Computed values

Ti2InAl in No. 123 / vdW-DF2 / density of states within about 0.4 eV of the Fermi level 0.882 states/eV per atom
KAgC2 in P4/mmm, neutral Ag vacancy, 32-atom cell / HLE16 / theoretical widest gap near the Fermi level 3.408 eV / theoretical gap between filled and empty levels 0.199 eV
MgYAl in No. 194 / HSEsol / theoretical band gap 0.00 eV
SrCuP (11-20) surface in No. 187, 6.1 Å film / r2SCAN / surface energy 1.02 J/m2
Hf3ZrSe4H8 in R3m / WC / formation energy -0.93 eV/atom
Y5GaAl4 (110) surface in No. 123, 10.1 Å film / r2SCAN / density of states within about 0.2 eV of the Fermi level 0.553 states/eV per atom
Co2GaGe in Fm-3m / r2SCAN / magnetic moment 0.35 μB/atom
YScRhNi in No. 216 / BEEF-vdW / density of states within about 0.4 eV of the Fermi level 0.640 states/eV per atom